formula; space group; theory; result
tetragonal F5FeIK3; P4/m; r2SCAN+U; "D_calc 2.99 g/cm³; E_compound − E_competing phases 253 meV per atom"
Cs2NaI; Fm-3m; r2SCAN+rVV10; magnetic moment per atom 0.00 μB per atom